According to r2SCAN+rVV10, C3H7NO4 in Pna21 has an electron effective mass m_n* (density of states) of 4.6 m₀, an effective conduction band density of states (300 K) of 2.5e+20 cm⁻³, an energy difference between the first and second conduction bands of 0.00 eV, a hole effective mass of 16 m₀, a DOS effective mass m*_DOS (holes) of 19 m₀ and a N_v at 300 K of 2e+21 cm⁻³.

At the r2SCAN level, strontium metasilicate (SrSiO3) in P212121 shows an electron effective mass m_n* (density of states) of 0.45 m₀, an effective conduction band density of states (300 K) of 7.5e+18 cm⁻³, an energy difference between the first and second conduction bands of 1.12 eV, a hole effective mass of 6.7 m₀, a DOS effective mass m*_DOS (holes) of 11 m₀ and a N_v at 300 K of 9.3e+20 cm⁻³.

According to r2SCAN, germylrubidium (RbGeH3) in P21/m has an electron effective mass m_n* (density of states) of 0.72 m₀, an effective conduction band density of states (300 K) of 1.5e+19 cm⁻³, an energy difference between the first and second conduction bands of 0.58 eV, a hole effective mass of 1.2 m₀, a DOS effective mass m*_DOS (holes) of 1.4 m₀ and a N_v at 300 K of 4.2e+19 cm⁻³.

At the r2SCAN+rVV10 level, C4H9CaCl2N3O11 in P-1 shows an electron effective mass m_n* (density of states) of 9.8 m₀, an effective conduction band density of states (300 K) of 7.7e+20 cm⁻³, an energy difference between the first and second conduction bands of 0.02 eV, a hole effective mass of 11 m₀, a DOS effective mass m*_DOS (holes) of 9.6 m₀ and a N_v at 300 K of 7.5e+20 cm⁻³.

According to r2SCAN, BaAg2SnF8 in P2/m has an electron effective mass m_n* (density of states) of 0.55 m₀, an effective conduction band density of states (300 K) of 1e+19 cm⁻³, an energy difference between the first and second conduction bands of 2.71 eV, a hole effective mass of 7.2 m₀, a DOS effective mass m*_DOS (holes) of 11 m₀ and a N_v at 300 K of 9.1e+20 cm⁻³.

According to r2SCAN+rVV10, CsRbAuBr in R3m has an electron effective mass m_n* (density of states) of 0.43 m₀, an effective conduction band density of states (300 K) of 7e+18 cm⁻³, an energy difference between the first and second conduction bands of 2.20 eV, a hole effective mass of 4.1 m₀, a DOS effective mass m*_DOS (holes) of 11 m₀ and a N_v at 300 K of 8.7e+20 cm⁻³.

At the r2SCAN+rVV10 level, C21H21ClO3Sn in R3 shows an electron effective mass m_n* (density of states) of 1.4 m₀, an effective conduction band density of states (300 K) of 4e+19 cm⁻³, an energy difference between the first and second conduction bands of 0.45 eV, a hole effective mass of 29 m₀, a DOS effective mass m*_DOS (holes) of 16 m₀ and a N_v at 300 K of 1.7e+21 cm⁻³.

According to r2SCAN, AgAlSi2O6 in C2/c has an electron effective mass m_n* (density of states) of 0.61 m₀, an effective conduction band density of states (300 K) of 1.2e+19 cm⁻³, an energy difference between the first and second conduction bands of 2.48 eV, a hole effective mass of 3.3 m₀, a DOS effective mass m*_DOS (holes) of 3.1 m₀ and a N_v at 300 K of 1.4e+20 cm⁻³.

According to r2SCAN+rVV10, C32H34N2O2S2 in P-1 has an electron effective mass m_n* (density of states) of 5.8 m₀, an effective conduction band density of states (300 K) of 3.5e+20 cm⁻³, an energy difference between the first and second conduction bands of 2.10 eV, a hole effective mass of 6.1 m₀, a DOS effective mass m*_DOS (holes) of 4.8 m₀ and a N_v at 300 K of 2.7e+20 cm⁻³.

According to r2SCAN+U, KFeCl3 in Pnma has an electron effective mass m_n* (density of states) of 22 m₀, an effective conduction band density of states (300 K) of 2.6e+21 cm⁻³, an energy of the next same-spin conduction band above the lowest conduction band of 0.00 eV, a hole effective mass of 11 m₀, a DOS effective mass m*_DOS (holes) of 12 m₀ and a N_v at 300 K of 1.1e+21 cm⁻³.

According to r2SCAN+U, Sr4MnSn3O12 in Im-3m has an electron effective mass m_n* (density of states) of 3.9 m₀, an effective conduction band density of states (300 K) of 1.9e+20 cm⁻³, an energy of the next same-spin conduction band above the lowest conduction band of 0.00 eV, a hole effective mass of 2.5 m₀, a DOS effective mass m*_DOS (holes) of 5.1 m₀ and a N_v at 300 K of 2.9e+20 cm⁻³.

According to r2SCAN+rVV10, KMnPuS3 in Cmcm has an electron effective mass m_n* (density of states) of 12 m₀, an effective conduction band density of states (300 K) of 1e+21 cm⁻³, an energy of the next same-spin conduction band above the lowest conduction band of 0.00 eV, a hole effective mass of 9.5 m₀, a DOS effective mass m*_DOS (holes) of 9.5 m₀ and a N_v at 300 K of 7.3e+20 cm⁻³.

According to r2SCAN, Li2EuSiSe4 in I-42m has an electron effective mass m_n* (density of states) of 0.40 m₀, an effective conduction band density of states (300 K) of 6.4e+18 cm⁻³, an energy of the next same-spin conduction band above the lowest conduction band of 1.02 eV and a VB1–VB2 splitting in the spin channel of the VBM of 0.00 eV.

At the r2SCAN+rVV10 level, K3InI4 in Cmmm shows an electron effective mass m_n* (density of states) of 1.1 m₀, an effective conduction band density of states (300 K) of 2.8e+19 cm⁻³, an energy difference between the first and second conduction bands of 0.53 eV, a hole effective mass of 2.9 m₀, a DOS effective mass m*_DOS (holes) of 8.5 m₀ and a N_v at 300 K of 6.2e+20 cm⁻³.

At the r2SCAN level, LiMnIrO6 in C2 shows an electron effective mass m_n* (density of states) of 8.0 m₀, an effective conduction band density of states (300 K) of 5.7e+20 cm⁻³, an energy of the next same-spin conduction band above the lowest conduction band of 0.32 eV, a hole effective mass of 2.7 m₀, a DOS effective mass m*_DOS (holes) of 4.3 m₀ and a N_v at 300 K of 2.2e+20 cm⁻³.

At the r2SCAN+rVV10 level, C6H14CuO8 in P21/c shows an electron effective mass m_n* (density of states) of 3.4 m₀, an effective conduction band density of states (300 K) of 1.6e+20 cm⁻³, an energy of the next same-spin conduction band above the lowest conduction band of 0.00 eV, a ΔE from CBM to opposite-spin CBM of 2.97 eV, a DOS effective mass m*_DOS (holes) of 18 m₀ and a N_v at 300 K of 1.9e+21 cm⁻³.

According to r2SCAN, Rb4RhO4 in I4/m has an electron effective mass m_n* (density of states) of 27 m₀, an effective conduction band density of states (300 K) of 3.5e+21 cm⁻³, an energy of the next same-spin conduction band above the lowest conduction band of 0.00 eV, a DOS effective mass m*_DOS (holes) of 24 m₀, a N_v at 300 K of 3e+21 cm⁻³ and a VB1–VB2 splitting in the spin channel of the VBM of 0.06 eV.

At the r2SCAN+rVV10 level, SnSb4Te7 in P-3m1 shows an electron effective mass m_n* (density of states) of 0.67 m₀, an effective conduction band density of states (300 K) of 1.4e+19 cm⁻³, an energy difference between the first and second conduction bands of 0.01 eV, a hole effective mass of 0.11 m₀, a DOS effective mass m*_DOS (holes) of 0.10 m₀ and a N_v at 300 K of 8.5e+17 cm⁻³.

At the r2SCAN+U level, Rb2CrCl5·H2O in Pnma shows an electron effective mass m_n* (density of states) of 5.2 m₀, an effective conduction band density of states (300 K) of 3e+20 cm⁻³, an energy of the next same-spin conduction band above the lowest conduction band of 0.00 eV, a hole effective mass of 8.8 m₀, a DOS effective mass m*_DOS (holes) of 7.9 m₀ and a N_v at 300 K of 5.6e+20 cm⁻³.

According to r2SCAN+U, Li2NiMn3O8 in P4332 has an electron effective mass m_n* (density of states) of 1.6 m₀, an effective conduction band density of states (300 K) of 5.2e+19 cm⁻³, an energy of the next same-spin conduction band above the lowest conduction band of 0.00 eV, a ΔE from CBM to opposite-spin CBM of 0.68 eV, a hole effective mass of 16 m₀ and a DOS effective mass m*_DOS (holes) of 19 m₀.

At the r2SCAN+U+rVV10 level, Tl2GaCrCl6 in P-1 shows an electron effective mass m_n* (density of states) of 6.6 m₀, an effective conduction band density of states (300 K) of 4.2e+20 cm⁻³, an energy of the next same-spin conduction band above the lowest conduction band of 0.00 eV, a hole effective mass of 0.43 m₀, a DOS effective mass m*_DOS (holes) of 0.63 m₀ and a N_v at 300 K of 1.2e+19 cm⁻³.

At the r2SCAN+rVV10 level, K3Ca2PaS6 in C2/m shows an electron effective mass m_n* (density of states) of 21 m₀, an effective conduction band density of states (300 K) of 2.4e+21 cm⁻³, an energy difference between the first and second conduction bands of 0.16 eV, a hole effective mass of 3.8 m₀, a DOS effective mass m*_DOS (holes) of 9.2 m₀ and a N_v at 300 K of 7e+20 cm⁻³.

According to r2SCAN+rVV10, LaAgTe2 in P21/c has an electron effective mass m_n* (density of states) of 0.43 m₀, an effective conduction band density of states (300 K) of 7.1e+18 cm⁻³, an energy difference between the first and second conduction bands of 0.77 eV, a hole effective mass of 0.37 m₀, a DOS effective mass m*_DOS (holes) of 0.51 m₀ and a N_v at 300 K of 9.2e+18 cm⁻³.

At the r2SCAN+rVV10 level, MnScInTe3 in P21/m shows an electron effective mass m_n* (density of states) of 1.4 m₀, an effective conduction band density of states (300 K) of 4.1e+19 cm⁻³, an energy of the next same-spin conduction band above the lowest conduction band of 0.00 eV, a hole effective mass of 0.36 m₀, a DOS effective mass m*_DOS (holes) of 0.67 m₀ and a N_v at 300 K of 1.4e+19 cm⁻³.

At the r2SCAN level, KLiPu2O4 in Cmcm shows an electron effective mass m_n* (density of states) of 2.1 m₀, an effective conduction band density of states (300 K) of 7.7e+19 cm⁻³, an energy of the next same-spin conduction band above the lowest conduction band of 0.05 eV, a hole effective mass of 16 m₀, a DOS effective mass m*_DOS (holes) of 21 m₀ and a N_v at 300 K of 2.4e+21 cm⁻³.

At the r2SCAN level, Rb2Ca2UO6 in C2/m shows an electron effective mass m_n* (density of states) of 47 m₀, an effective conduction band density of states (300 K) of 8e+21 cm⁻³, an energy difference between the first and second conduction bands of 0.72 eV, a hole effective mass of 4.9 m₀, a DOS effective mass m*_DOS (holes) of 7.1 m₀ and a N_v at 300 K of 4.8e+20 cm⁻³.

According to r2SCAN, Tl2DyScS4 in P2/m has an electron effective mass m_n* (density of states) of 0.81 m₀, an effective conduction band density of states (300 K) of 1.8e+19 cm⁻³, an energy difference between the first and second conduction bands of 0.16 eV, a hole effective mass of 0.37 m₀, a DOS effective mass m*_DOS (holes) of 0.44 m₀ and a N_v at 300 K of 7.4e+18 cm⁻³.

At the r2SCAN level, Mg2In3VS8 in R-3m shows an electron effective mass m_n* (density of states) of 7.0 m₀, an effective conduction band density of states (300 K) of 4.6e+20 cm⁻³, an energy of the next same-spin conduction band above the lowest conduction band of 0.81 eV, a hole effective mass of 3.3 m₀, a DOS effective mass m*_DOS (holes) of 3.8 m₀ and a N_v at 300 K of 1.9e+20 cm⁻³.

According to r2SCAN, La2SF4 in R-3m has an electron effective mass m_n* (density of states) of 3.4 m₀, an effective conduction band density of states (300 K) of 1.6e+20 cm⁻³, an energy difference between the first and second conduction bands of 0.15 eV, a hole effective mass of 1.9 m₀, a DOS effective mass m*_DOS (holes) of 4.9 m₀ and a N_v at 300 K of 2.7e+20 cm⁻³.

According to r2SCAN, Cs2(PF6)F2 in C2/m has an electron effective mass m_n* (density of states) of 20 m₀, an effective conduction band density of states (300 K) of 2.3e+21 cm⁻³, an energy of the next same-spin conduction band above the lowest conduction band of 4.52 eV, a ΔE from CBM to opposite-spin CBM of 4.50 eV, a DOS effective mass m*_DOS (holes) of 24 m₀ and a N_v at 300 K of 2.9e+21 cm⁻³.

At the r2SCAN+U level, TlNiAu2O6 in C2/c shows an electron effective mass m_n* (density of states) of 2.6 m₀, an effective conduction band density of states (300 K) of 1e+20 cm⁻³, an energy of the next same-spin conduction band above the lowest conduction band of 0.08 eV, a ΔE from CBM to opposite-spin CBM of 1.01 eV, a hole effective mass of 2.0 m₀ and a DOS effective mass m*_DOS (holes) of 2.2 m₀.

According to r2SCAN, Eu2SiO3Cl2 in I4/m has an electron effective mass m_n* (density of states) of 0.33 m₀, an effective conduction band density of states (300 K) of 4.7e+18 cm⁻³, an energy of the next same-spin conduction band above the lowest conduction band of 0.66 eV, a ΔE from CBM to opposite-spin CBM of 0.40 eV, a DOS effective mass m*_DOS (holes) of 34 m₀ and a N_v at 300 K of 5e+21 cm⁻³.